First-principles data

GeMgRb₂Te₄ in #121 / r2SCAN / high-frequency dielectric constant ε∞ (r2SCAN) 5.92
BrSb₂Te in #166 / r2SCAN / high-frequency dielectric constant ε∞ (r2SCAN) 15.25
Ga₂O₆Sr₃ in #148 / r2SCAN / high-frequency dielectric constant ε∞ (r2SCAN) 3.21
karrooite (magnesium dititanate) / r2SCAN / high-frequency dielectric constant ε∞ (r2SCAN) 4.70
LiMgO₄V in #63 / r2SCAN / high-frequency dielectric constant ε∞ (r2SCAN) 3.43
chalcopyrite As₂BeSi / r2SCAN / high-frequency dielectric constant ε∞ (r2SCAN) 9.63
CuScS2 in P3m1 / r2SCAN / high-frequency dielectric constant ε∞ (r2SCAN) 9.26
LaInS3 in Pnma / r2SCAN / high-frequency dielectric constant ε∞ (r2SCAN) 8.08